Computed values

Crystal & Space group & Theory & Result \\
\hline
K4Np3PuS8 & R-3m & r²SCAN+rVV10 & m*_DOS (electrons) 7.0 m_e; CB effective density of states at room temperature 4.6e+20 cm^-3; ΔE to next CB (same spin) 0.02 eV; energy separation to the opposite-spin conduction band minimum 0.68 eV; hole effective mass mh* 0.94 m_e; hole DOS effective mass 1.5 m_e \\
C11H11NO5 & P-1 & r²SCAN+rVV10 & conduction-band effective mass at 18° from [1−10] 5.7 m_e; effective mass of electrons in the [110] direction 12 m_e \\
SrBeGeO4 & I-4 & DFT (r2SCAN) & volume per atom 13.2 A^3/atom \\
HfRh2P2 & P-3m1 & DFT (r2SCAN) & Im ε_inter at ħω = 0.5 eV 56; Im ε_inter at ħω = 0.75 eV 29; Im ε_inter at ħω = 1 eV 22; Im ε_inter at ħω = 1.25 eV 18; Im ε_inter at ħω = 1.5 eV 21; Im ε_inter at ħω = 2 eV 13 \\
V2MoCo & P4/mmm & DFT (r2SCAN) & bulk resistivity times mean free path along the axis where the product is largest 11.8 ×10⁻¹⁶ Ω m²; spin polarization of the current 9 % \\
InBi3 & C222 & r²SCAN+rVV10 & partial DOS of In 5s states at EF per eV and In atom 0.10; partial DOS of In 5p states at EF per eV and In atom 0.26; partial DOS of Bi 6s states at EF per eV and Bi atom 0.040; partial DOS of Bi 6p states at EF per eV and Bi atom 0.45 \\
V6Mo5Cr & Cmmm & DFT (r2SCAN) & computed energy gap 0.00 eV \\
Ba8Sb5Te & I-4 & r²SCAN+rVV10 & partial DOS of Ba 5d states at EF per eV and Ba atom 0.26; partial DOS of Sb 5s states at EF per eV and Sb atom 0.006; partial DOS of Sb 5p states at EF per eV and Sb atom 1.46; partial DOS of Te 5s states at EF per eV and Te atom 0.006; partial DOS of Te 5p states at EF per eV and Te atom 0.11 \\